Computed values

Calculations on the a-Hf0.9B0.1O1.95/Si interface with dielectric-dependent PBE0 (remark: a learned potential made the glass; this method failed its lab check) yield a theoretical insulator band gap of 6.269 eV.

With r2SCAN+rVV10 with HSE06 band edges, we obtain for Fm-3m PtIn2(111) on P63/mmc YSF(0001) (remark: this method failed a lab check: a barrier's change between two metals on one substrate) an electron injection barrier of 1.01 eV and a hole injection barrier of 2.53 eV.